With HSE, we obtain for Sc2NbZn in P4/mmm a C13 of 72.71 GPa, a C33 of 130.7 GPa, a C44 of 85.88 GPa, a ν_H of 0.241, an aggregate compressional wave velocity V_P of 5.670 km/s and a S-wave velocity of the polycrystalline material of 3.313 km/s.
Calculations on Ti3ReNi2 in P4/mmm with DFT-LDA yield a DOS near E_F (about ±0.2 eV) of 1.056 states/eV per atom.